Computed values

When a (110)-oriented surface of Ga2ZnBa8 in C2/m (thickness t = 11.0 Å) is calculated with PBEsol, the work function Φ is 2.36 eV.